First-principles data

Within DFT-LDA, the neutral nitrogen vacancy (site 6 of 6) in Al3GaB2N6 (Cm) (36-atom simulation cell) is found to have a computed widest DOS gap near the Fermi level EF of 2.458 eV and a computed energy gap between occupied and unoccupied states of 0.000 eV.